single Co adatom on Cu(111) with 0.25 ML Bi substituted into the top layer by r2SCAN+rVV10 (remark: the added element's arrangement is assumed) → energy change on exchange with a surface atom -0.979 eV
a single Fe adatom on Rh(100) by r2SCAN+rVV10 (remark: the program warned about an electronic state) → energy change on exchange with a surface atom 0.276 eV
a single Co adatom on Fe(100) by RPBE → energy change on exchange with a surface atom 0.209 eV
a single Cu adatom on Al(111) under 1.5% of biaxial compression by r2SCAN+rVV10 → energy change on exchange with a surface atom -0.289 eV
single Pt adatom on the Ta(100) surface by r2SCAN+rVV10 → energy change on exchange with a surface atom 1.576 eV
a single Sn adatom on Pt(100) by r2SCAN+rVV10 → energy change on exchange with a surface atom 0.559 eV
single W adatom on Mo(110) with 0.25 ML Au substituted into the top layer by r2SCAN+rVV10 (remark: the adatom is metastable, as it's lower once it enters or rearranges the surface; the added element's arrangement is assumed) → energy change on exchange with a surface atom -2.085 eV
a single W adatom on Au(111) under 3% of biaxial tension by r2SCAN+rVV10 (remark: the adatom is metastable, as it's lower once it enters or rearranges the surface) → energy change on exchange with a surface atom -1.635 eV